{"compound": "SnTiBa2O6", "space_group": "P4/mmm, tetragonal", "method": "SevenNet-0 (machine-learned potential)", "volume [Å³/atom]": 14}
{"compound": "Ni4Cu3Al7", "space_group": "P3m1", "method": "PBEsol", "theoretical band gap [eV]": 0.0}
{"compound": "K2SeBr6", "space_group": "Fm-3m, cubic", "expt.": "a = 10.38 Å (K2PtCl6 type (J1_1))", "method": "PBEsol", "lattice constant a [Å]": 10.35, "density [g/cm³]": 3.814, "mean distance to the nearest neighbour [Å]": 2.808, "shortest distance from Se to its first shell of neighbours [Å]": 2.565, "longest distance from Se to its first shell of neighbours [Å]": 2.565}
{"compound": "OsCoY2O7", "space_group": "Imma, orthorhombic", "method": "PBE+U", "theoretical gap between filled and empty bands at the mesh's k-points, which can be wider than the band gap (0 if under 0.1 eV) [eV]": 0.00}